{"formula": "thermal ALD of Ru on Ru(10-15) from Ru(CH2CHCHCH2)(PhEt), then O3, then H2", "case": "doses: 10 Pa for 2 s then 100 Pa for 10 s then 100 Pa for 10 s, with 5 s purges, PhEt: ethylbenzene", "xc": "a mean-field microkinetic model on r2SCAN+rVV10//rev-vdW-DF2 (worse than guessing on published processes)", "remark": "this model missed its lab check; every site acts as a step edge in the model; the precursor already loosens a ligand as it lands; the model has no sink for the precursor's carbon, so any that stays limits growth", "bottom of the ALD process temperature window, scan of 50–400 °C [°C]": 200}
{"formula": "thermal ALD Ir on Ir(211) (metal precursor Ir(MeCp)(COD), reactant gas NH3)", "case": "doses: 10 Pa for 2 s then 100 Pa for 10 s, with 5 s purges, cod: 1,5-cyclooctadiene", "xc": "a mean-field microkinetic model on optB88-vdW//rev-vdW-DF2 (worse than guessing on published processes)", "remark": "this model missed its lab check; every site acts as a step edge in the model; the precursor already loosens a ligand as it lands; the model has no sink for the precursor's carbon, so any that stays limits growth; near this end, the cycles swing, perhaps falsely, and their mean is taken", "bottom of the ALD process temperature window, scan of 50–400 °C [°C]": 375}
{"formula": "[RhCl(PF3)2]2 + H2 thermal ALD of Rh on an Rh(211) substrate", "case": "doses: 10 Pa for 2 s then 100 Pa for 10 s, with 5 s purges", "xc": "a mean-field microkinetic model on RPBE//rev-vdW-DF2 (worse than guessing on published processes)", "remark": "this model missed its lab check; every site acts as a step edge in the model", "bottom of the ALD process temperature window, scan of 50–400 °C [°C]": 50, "ALD process window, max. temperature (50–400 °C scanned) [°C]": 300}
{"formula": "thermal ALD of Mo on Mo(321) from Mo((CH3)3CN)2(N(CH3)2)2, then H2O", "case": "doses: 10 Pa for 2 s then 100 Pa for 10 s, with 5 s purges", "xc": "a mean-field microkinetic model on optB88-vdW//rev-vdW-DF2 (worse than guessing on published processes)", "remark": "this model missed its lab check; every site acts as a step edge in the model; the model has no sink for the precursor's carbon, so any that stays limits growth; saturation is unsure, as dense layers rebuild the surface", "bottom of the ALD process temperature window, scan of 50–400 °C [°C]": 350}
{"formula": "thermally driven atomic layer deposition of RhSi on RhSi(011) (MnP prototype, b < a < c, Si termination) with a three-pulse RhF6–SiH4–H2 cycle", "case": "doses: 10 Pa for 2 s then 100 Pa for 10 s then 100 Pa for 10 s, with 5 s purges", "xc": "a mean-field microkinetic model on rev-vdW-DF2 (worse than guessing on published processes)", "remark": "this model missed its lab check; some by-products' volatility is assumed; saturation is unsure, as dense layers rebuild the surface; rests on which adsorbates are assumed to crowd each other; the precursor may go on decomposing, so the real window may end far lower; the film may be impure; a dose's limit may be the assumed depth at some temperatures; near this end, the outcome rests on a by-product's vapour pressure, which is very unsure", "bottom of the ALD process temperature window, scan of 50–400 °C [°C]": 100}